First-principles data

r2SCAN + T-matrix and Boltzmann transport predicts that a Ta-on-Si substitution (Ta_Si) in 3C-SiC (q = +1, defect density 1×10²⁰ cm⁻³, without phonon-carrier scattering) (remark: this method missed its lab check on dopants that give free carriers; the defect's scattering is probably a little low) has a mean phonon scattering rate at 2 THz due solely to defect-induced IFC changes of 0.15 ns⁻¹, a mean phonon scattering rate at 3 THz due solely to defect-induced IFC changes of 0.80 ns⁻¹, a mean phonon scattering rate at 4 THz due solely to defect-induced IFC changes of 2.7 ns⁻¹, a mean phonon scattering rate at 6 THz due solely to defect-induced IFC changes of 18 ns⁻¹, a mean phonon scattering rate at 8 THz due solely to defect-induced IFC changes of 71 ns⁻¹ and a mean phonon scattering rate at 12 THz due solely to defect-induced IFC changes of 28 ns⁻¹.